Q: What does r²SCAN+rVV10 give for LiTlS (P4/nmm) (remark: with spin-orbit coupling)?
A: The energy relative to the most stable decomposition products is 42 meV atom⁻¹.

Q: What does DFT (r2SCAN) give for MgCd3S4 (I-42m, #121)?
A: The formation energy is -1.0 eV per atom.

Q: What does perturbation theory (r²SCAN) give for Ag2GaAlSe4 (I-4, #82)?
A: The high-frequency dielectric constant used as input to AMSET is 6.8.

Task: estimate the hybrid DFT (HSE06) result for Dy12Ge5S28 (P1, #1).
Answer: high-frequency dielectric constant 6.59

Task: estimate the Boltzmann equation in the hybrid HSE06 result for Hf2(CN2)N2 (P-3m1, #164).
Answer: relative coherence contribution to the lattice thermal conductivity at 300 K (BTE, HSE06) 8.77 %, lattice thermal conductivity anisotropy ratio κ_max/κ_min at 300 K (BTE, HSE06) 1.00, lowest directional lattice thermal conductivity at 300 K from the Boltzmann transport equation with HSE06 3.30 W/m-K, avg. phonon linewidth/frequency (300 K, BTE, HSE06) 4.34 % and average lattice thermal conductivity at 300 K (HSE06) 3.31 W/m-K

Task: estimate the r²SCAN+rVV10 result for the (0 2 1) face of CaBi2O5 (Pbca, #61) (remark: may be polar).
Answer: γ_surf 1.0 J/m²

Q: What does Eliashberg theory (on r²SCAN's linear response, with PBEsol's spin-orbit correction) give for SrIrBe (P4/nmm, #129)?
A: The Sommerfeld constant from r2SCAN with any spin-orbit coupling correction included is 3.84 mJ/(mol K²), the r2SCAN superconducting critical temperature from the anisotropic Eliashberg equations with any spin–orbit coupling (SOC) correction applied is 0.0 K, the electron-phonon coupling strength is 0.21, the isotropic Eliashberg T_c is 0.0 K, the r2SCAN λ⟨ω²⟩ with spin-orbit correction where applied is 153 meV² and the logarithmic average phonon frequency ω_log in r2SCAN, including any spin-orbit correction is 14.2 meV.

Q: What does DFT (r2SCAN) give for the (11-21) face of La3MnFeS7 (P63, #173) (remark: may be polar)?
A: The γ_surf is 0.7 J/m².